Cr(110) on MgTiO3(10−14) (ilmenite structure) was studied in r2SCAN+rVV10 with HSE06 band edges, where its n-SBH equals 0.99 eV. the Pd₂Ga/InAlP₂(001) contact was studied in r2SCAN with HSE06 band edges (remark: this method failed its lab check), where its n-SBH equals 1.31 eV and its p-SBH equals 0.92 eV. Within r2SCAN+rVV10 with HSE06 band edges, Ta(110)/YTaO₄(010) is found to have an n-SBH of 1.20 eV. the a-B₀.₉Si₀.₁O₁.₁₃N₀.₂₈/GaAs interface was studied in r2SCAN with hybrid band edges (remark: a learned potential made the glass; this method failed its lab check), where its conduction-band offset (B₀.₉Si₀.₁O₁.₁₃N₀.₂₈ minus GaAs) equals 4.217 eV and its valence-band offset (GaAs minus B₀.₉Si₀.₁O₁.₁₃N₀.₂₈) equals 3.019 eV. the ZrZn/CdSe(0001̄) contact was studied in r2SCAN with HSE06 band edges (remark: this method failed its lab check), where its n-SBH equals 0.28 eV and its p-SBH equals 1.14 eV. Within r2SCAN+rVV10 with HSE06 band edges, a film of YB₄(100) [P4/mbm] on SrMg₂Sb₂(0001) [P3̄m1] (remark: this method failed a lab check: a barrier's change between two metals on one substrate) is found to have an n-SBH of 0.76 eV and a p-SBH of 0.53 eV. Ru2Si on Si(001), with segregated Y was studied in r2SCAN with HSE06 band edges (remark: this method failed its lab check), where its n-SBH equals 0.55 eV and its p-SBH equals 0.57 eV. the Sc/4H-SiC(0001) contact was studied in r2SCAN with HSE06 band edges (remark: this method failed its lab check), where its n-SBH equals 1.84 eV and its p-SBH equals 1.30 eV. Within r2SCAN+rVV10 with HSE06 band edges, R-3m PdCoO2(0001) on P42/mnm MnF2(101) (remark: this method failed a lab check: a barrier's change between two metals on one substrate) is found to have an n-SBH of 2.37 eV and a p-SBH of 2.45 eV. a film of TbMg(100) [Pm3̄m] on PbZrO₃(001) [Pbam] was studied in r2SCAN+rVV10 with HSE06 band edges (remark: this method failed a lab check: a barrier's change between two metals on one substrate; 4f levels left out), where its n-SBH equals 0.27 eV and its p-SBH equals 3.26 eV. Within r2SCAN with HSE06 band edges, the Co/AlGaAs₂(001) contact (remark: this method failed a lab check: a barrier's change between two contacts on one III–V crystal; this method failed a lab check: a barrier's change between two nitrides or other such compounds on Si or Ge) is found to have an n-SBH of 1.06 eV and a p-SBH of 0.68 eV. Within r2SCAN+rVV10 with HSE06 band edges, a film of TaB₂(101̄2) [P6/mmm] on Cu₂MgSiSe₄(010) [Pmn2₁] (remark: this method failed a lab check: a barrier's change between two metals on one substrate) is found to have an n-SBH of 0.99 eV and a p-SBH of 1.13 eV.